DFT results

crystal & space group & method & result \\
\hline
intermetallic ScHfOs₂ & Fm3̄m & PBEsol & density 15.32 g/cm³; states at Fermi level 0.63 per eV per atom \\
BaPb₄S₅ (barium lead sulfide) & R3̄m & r2SCAN+rVV10 & density 6.81 g/cm³; cohesive energy 4.01 eV/atom \\